First-principles data

formula & case & functional & remark & areal energy density of the domain wall [mJ/m²] & DW motion barrier for a uniform one-step displacement of the whole wall, O confined to its cation tetrahedron [mJ/m²] & cross-wall polarization change (O staying in its cation tetrahedron) [μC cm⁻²] \\
\hline
90° head-to-tail DW on (011) in o-Hf$_{0.5}$Zr$_{0.5}$O$_{2}$ (Pca2_1) & a twin that exchanges b and c, by the operation (a,c,b), cations ordered in planes that alternate along a & PBEsol & not checked against measurements & 268.1 & 15.3 & 77.2 \\